DFT results

InGaZnO4 in a low-density amorphous state at 4.75 g/cm³, O atom (bonded to 1 In, 1 Ga and 1 Zn at 1.84 to 2.16 Å), pristine, quenched model 3
functional: LAK on r²SCAN geometries
remark: such values missed their lab check; a learned potential made the glass
¹⁷O quadrupolar coupling constant C_Q: 3.99 MHz

gallium zinc oxide (amorphous, 1 Ga per 1 Zn), O atom (bonded to 2 Ga at 1.78 Å), pristine, quenched model 1
functional: r2SCAN
remark: such values missed their lab check; a learned potential made the glass
¹⁷O quadrupolar coupling constant C_Q: -4.97 MHz
quadrupole asymmetry parameter η: 0.89

a-InGaZnO (In:Ga:Zn = 2:1:2), O atom (bonded to 3 In and 1 Zn; 3.76 Å from the defect) at interstitial H (charge +1; as a hydroxyl; nearest metals In at 2.6 Å, In at 2.7 Å, Zn at 2.7 Å, Zn at 2.8 Å and Zn at 3.0 Å)
functional: HSE06 on r²SCAN geometries
remark: such values missed their lab check; a learned potential made the glass
¹⁷O quadrupolar coupling constant C_Q: -1.68 MHz

indium zinc oxide (amorphous, 1 In per 3 Zn), O atom (bonded to 1 In and 3 Zn at 1.96 to 2.10 Å), pristine, quenched model 3
functional: r²SCAN with semicore states
remark: such values missed their lab check; a learned potential made the glass
¹⁷O quadrupolar coupling constant C_Q: 1.52 MHz

a-InGaZnO (In:Ga:Zn = 3:1:2), O atom (bonded to 2 In and 1 Zn; 3.45 Å from the defect) at an O vacancy holding one H (charge -1; as H on metal; the missing O was bonded to 2 In and 2 Zn; nearest metals In at 1.3 Å, In at 1.7 Å, In at 2.8 Å, Zn at 3.8 Å and Ga at 3.8 Å)
functional: r2SCAN
remark: such values missed their lab check; a learned potential made the glass; metals trap two of the electrons, and in HSE06 such forms are almost never as stable as charge +1
¹⁷O quadrupolar coupling constant C_Q: 2.79 MHz
quadrupole asymmetry parameter η: 0.51

a-InGaZnO (In:Ga:Zn = 1:1:2), O atom (bonded to 1 In and 3 Zn; to 2 In and 2 Zn without the defect; 3.05 Å from the defect) at an O vacancy holding two H (charge 0; as two H on metals; the missing O was bonded to 3 In and 1 Zn; nearest metals In at 2.1 Å, Zn at 2.3 Å, In at 2.5 Å, In at 2.6 Å and Zn at 3.4 Å)
functional: HSE06 on r²SCAN geometries
remark: such values missed their lab check; a learned potential made the glass; includes a lasting rearrangement of the glass
¹⁷O quadrupolar coupling constant C_Q: -2.86 MHz

a-InGaZnO (In:Ga:Zn = 1:2:1), O atom (bonded to 3 In; 2.90 Å from the defect) at an O vacancy holding two H (charge +2; as one H on metal and a hydroxyl; the missing O was bonded to 1 In, 2 Ga and 1 Zn; nearest metals Ga at 1.7 Å, Ga at 2.2 Å, In at 2.4 Å, Zn at 2.5 Å and Zn at 3.6 Å)
functional: HSE06 on r²SCAN geometries
remark: such values missed their lab check; a learned potential made the glass
¹⁷O quadrupolar coupling constant C_Q: 5.83 MHz

a-InGaZnO (In:Ga:Zn = 1:1:4), O atom (bonded to 1 In, 1 Ga and 1 Zn at 1.83 to 2.22 Å), pristine, quenched model 4
functional: r²SCAN with semicore states
remark: such values missed their lab check; a learned potential made the glass
¹⁷O quadrupolar coupling constant C_Q: 4.90 MHz